First-principles data

At the ωB97M-V//r2SCAN+rVV10 level, CH3F on a Si(100)-(2×1) slab whose dimer atoms each carry one Cl (molecular adsorption, coverage 0.85 nm⁻²) (remark: not checked against measurements) shows an E_ads (negative for stable adsorption) of -0.17 eV.
According to HSE06-D3//r2SCAN+rVV10, B(OiPr)3 adsorbed on α-cristobalite SiO2(101) with 4.9 single silanols per nm² (molecular adsorption, coverage 0.61 nm⁻²) (remark: the same calculation in r2SCAN+rVV10 missed its lab check) has an E_ads (negative for stable adsorption) of -0.95 eV.
At the RPA+rSE@PBEsol//r2SCAN+rVV10 level, HfCl4 on 2×1-reconstructed Si0.5Ge0.5(100) with both atoms of each dimer capped by one H (molecular adsorption, coverage 0.82 nm⁻²) (remark: not checked against measurements; one random arrangement of the alloy) shows an E_ads (negative for stable adsorption) of -0.61 eV.
According to ωB97M-V//r2SCAN+rVV10, Co(acac)3 adsorbed on hydroxylated α-Al2O3(0001), with 15.3 bridging OH per nm² (molecular adsorption, coverage 0.73 nm⁻²) (remark: not checked against measurements) has an E_ads (negative for stable adsorption) of -0.98 eV.
According to rev-vdW-DF2, HfCl4 on clean Ru(0001) (molecular adsorption, coverage 0.99 nm⁻²) (remark: the same calculation in r2SCAN+rVV10 missed its lab check) has an E_ads (negative for stable adsorption) of -2.47 eV.
At the ωB97M-V//r2SCAN+rVV10 level, AlMe3 adsorbed on chlorinated monoclinic HfO2(-111), with 2.3 terminal Cl and 6.9 bridging Cl per nm² (coverage 0.76 per nm², intact) (remark: not checked against measurements; counts from the monomer, though the vapour can be largely dimers) shows an E_ads (negative for stable adsorption) of -0.65 eV.
According to r2SCAN+rVV10, OH on fluorinated m-ZrO2(-111), surface F density 18.0 × 10¹⁴ cm⁻² (molecular adsorption, coverage 0.75 nm⁻²) (remark: not checked against measurements; the surface is metastable, as it has a lower form) has an E_ads (negative for stable adsorption) of -0.83 eV.
At the optB88-vdW//rev-vdW-DF2 level, adsorbed CH4 on Mo(110) with preadsorbed CH3 at 7.1 per nm² (supercell area of 1.12 nm²) (remark: the same calculation in rev-vdW-DF2 missed its lab check on clean surfaces) shows an adsorption energy (negative values indicate binding) of -0.08 eV and a weakening of adsorption relative to the clean surface (positive if weaker) of 0.08 eV.
According to optB88-vdW//rev-vdW-DF2, NH3 adsorbed on the (10-12) facet of TaSi2 with Si as the terminating layer (remark: the same calculation in rev-vdW-DF2 missed its lab check) has an adsorption energy (negative values indicate binding) of -0.87 eV.
According to rev-vdW-DF2, BCl3 on clean CoSi2(111) with a Si-Co-Si trilayer termination (molecular adsorption, coverage 0.91 nm⁻²) (remark: not checked against measurements; at best metastable, as a reacted form is lower in r2SCAN+rVV10) has an E_ads (negative for stable adsorption) of -0.43 eV.
At the vdW-DF2 level, HfI4 adsorbed on TiN(111), with a full layer of O in the places of the next N (coverage 1.08 per nm², intact) (remark: not checked against measurements; an idealized termination; at best metastable, as a reacted form is lower in r2SCAN+rVV10; a bond of the surface opens) shows an E_ads (negative for stable adsorption) of -0.84 eV.
According to rev-vdW-DF2, adsorbed NH3 on Ir(111) with preadsorbed NH at 5.8 per nm² (supercell area of 1.03 nm²) (remark: this method missed its lab check on clean surfaces) has an adsorption energy (negative values indicate binding) of -0.66 eV and a weakening of adsorption relative to the clean surface (positive if weaker) of 0.65 eV.